{"formula": "gas-phase conversion of BCl3 to BCl2SiHCl2 via silylation by SiH2Cl2 with release of HCl", "xc": "r²SCAN-D4//ωB97X-D3(BJ)", "remark": "not checked against measurements", "reaction enthalpy ΔH_r (298 K) [kJ mol⁻¹]": 91.6}
{"formula": "gas-phase reaction Sr(NMe2)2 → SrH(NMe2) + MeN=CH2", "xc": "PBE0-D3(BJ)", "remark": "not checked against measurements", "ΔrH(298 K) [kJ mol⁻¹]": 171.6, "reaction entropy at a temperature of 298 K and a pressure of 1 bar [J/(mol K)]": 171}
{"formula": "the gas-phase reaction In(OEt)3 + H2O → In(OH)(OEt)2 + EtOH", "xc": "r²SCAN-D4//PBE0-D3(BJ)", "remark": "not checked against measurements", "ΔrH(298 K) [kJ mol⁻¹]": 2.4}
{"formula": "the gas-phase reaction Al(C2H5)3 → AlH(C2H5)2 + C2H4", "xc": "ωB97M-V//PBE0-D3(BJ)", "remark": "this method missed its lab check", "heat of reaction, ΔH, at 298 K [kJ mol⁻¹]": 120.7}
{"formula": "gas-phase reaction Al(NMe2)3 + NH3 → Al(NH2)(NMe2)2 + HNMe2", "xc": "PBE0-D3(BJ)", "remark": "not checked against measurements", "ΔrH(298 K) [kJ mol⁻¹]": -1.6, "reaction entropy at a temperature of 298 K and a pressure of 1 bar [J/(mol K)]": 38}
{"formula": "the gas-phase reaction Al(CH3CH(CH3)O)(CH3)2 + Si(NH2)(OSiH3)3 → Al(NHSi(OSiH3)3)(CH3)2 + CH3CH(CH3)OH", "case": "second reactant: a molecular model of an amino group on oxide; surface modeled: silicon oxynitride", "xc": "PW6B95-D3(BJ)//ωB97X-D3(BJ)", "remark": "not checked against measurements; the pair has a much lower bound form, so the molecule may stay on the site instead; the new group bends back onto the metal, which a surface may not allow", "reaction enthalpy ΔH_r (298 K) [kJ mol⁻¹]": 21.1}
{"formula": "gas-phase oxidative addition Rh(C2H4)Cp + HI → RhH(C2H4)CpI", "xc": "PW6B95-D3(BJ)//ωB97X-D3(BJ)", "remark": "the same calculation in ωB97M-V missed its lab check on transition metals' reaction enthalpies", "reaction enthalpy ΔH_r (298 K) [kJ mol⁻¹]": -171.0}
{"formula": "gas-phase reaction MoH2Cp2 + cyclo[OSiH2OSiH2] → MoH(OSiH2OSiH3)Cp2", "case": "second reactant: a molecular model of a siloxane ring of two Si; surface modeled: silica", "xc": "r²SCAN-D4//ωB97X-D3(BJ)", "remark": "not checked against measurements", "reaction enthalpy ΔH_r (298 K) [kJ mol⁻¹]": -31.7}